{"formula": "monoclinic AgP₂O₆", "sg": "P2₁/c, No. 14", "xc": "DFT (r2SCAN)", "magnetization M [μB per atom]": 0.1}
{"formula": "Th2In", "sg": "I4/mcm", "xc": "DFT (r2SCAN)", "modulus of rigidity (G) [GPa]": 28, "elastic modulus [GPa]": 74}
{"formula": "tetragonal K₃NpF₈", "sg": "I4/mmm, No. 139", "xc": "DFT (r2SCAN)", "average volume per atom [Å3/atom]": 17}
{"formula": "tetragonal Cs₂TlScF₆", "sg": "I4/m, No. 87", "xc": "DFT (r2SCAN)", "formation energy per atom [eV atom⁻¹]": -3.3}
{"formula": "monoclinic K₃Fe₂Cl₉", "sg": "C2, No. 5", "xc": "r2SCAN+U", "average volume per atom [Å3/atom]": 26}
{"formula": "Cs2PdTeO5", "sg": "Pm", "xc": "DFT (PBE)", "calculated density [g/cc]": 4.31, "energy relative to competing phases [meV atom⁻¹]": -9, "cohesive energy [eV atom⁻¹]": 3.77}
{"formula": "rhombohedral Sc₃B₂H₄", "sg": "R3̄m, No. 166", "xc": "DFT (PBE)", "bulk elastic modulus [GPa]": 128}
{"formula": "cubic antiperovskite Mg₃SbN", "xc": "diffusion Monte Carlo on cohesion (with LDA's fixed nodes, against r2SCAN+rVV10)", "DMC correction to the cohesive energy [eV atom⁻¹]": -0.28}
{"formula": "ZnGeN2", "sg": "P-4m2", "xc": "hybrid DFT (HSE06)", "calculated E_gap [eV]": 2.5, "experiment": "ZnGeN2 (Pna21): band gap = 3.3 eV (approximate value)"}
{"formula": "rhombohedral Ni₂O₃", "sg": "R3̄c, No. 167", "xc": "DFT (r2SCAN)", "formation energy per atom [eV atom⁻¹]": -0.9, "experiment": "Ni2O3 (phase not stated): formation enthalpy = -490 kJ/mol, or -1.02 eV/atom (298 K)"}
{"formula": "Ta2Fe3Ni", "sg": "P63/mmc", "xc": "DFT (r2SCAN)", "maximum atomic magnetic moment μ_max [Bohr magnetons]": 2.29, "magnetisation μ0M [T]": 0.00, "absolute DOS spin polarization at EF [%]": 0.0, "min(E_non-FM) − EFM [meV per magnetic atom]": -62}
{"formula": "monoclinic AgY₂MnO₆", "sg": "P2₁/c, No. 14", "xc": "DFT (PBE)", "magnetization M [μB per atom]": 0.2}
{"formula": "orthorhombic CrMn₂C₂", "sg": "Pnma, No. 62", "xc": "DFT (PBE)", "calculated density [g/cc]": 7.26, "energy relative to competing phases [meV atom⁻¹]": 25, "cohesive energy [eV atom⁻¹]": 5.59, "DOS at EF [per eV per atom]": 0.63}
{"formula": "trigonal Cr₂IrN", "sg": "P3̄m1, No. 164", "xc": "DFT (r2SCAN)", "formation energy per atom [eV atom⁻¹]": -0.4}
{"formula": "triclinic Mn₇O₁₂", "sg": "P1̄, No. 2", "xc": "r2SCAN+U", "maximum atomic magnetic moment μ_max [Bohr magnetons]": 4.10, "magnetisation μ0M [T]": 1.41, "min(E_non-FM) − EFM [meV per magnetic atom]": 1}
{"formula": "BaCdSb", "sg": "C2/m", "case": "temperature: 1200", "xc": "PET-MAD", "average coefficient of linear thermal expansion between 300 K and 1200 K from MD simulations using a universal machine-learning potential [ppm/°C]": 24.6, "thermal expansion anisotropy (max − min over the cell axes) from 300 K to 1200 K in MD with a universal interatomic potential [ppm/°C]": 18.6}